Simulation summary

formula & case & functional & Bader charge on the reacting Mo atom in the transition state [e] & Bader charge on the reacting C atom in the transition state [e] & Bader charge on the reacting H atom in the transition state [e] \\
\hline
Mo(110) surface covered by half a monolayer of oxygen on triply coordinated sites in a (2×1) pattern & reaction Ru(EtCp)2 → C14H17Ru* + H* (by C-H scission, on the surface's metal atoms; Ru(EtCp)2 = bis(ethylcyclopentadienyl)ruthenium), slab cell with a surface area of 1.12 nm² & r2SCAN+rVV10 & 0.61 & -0.44 & -0.09 \\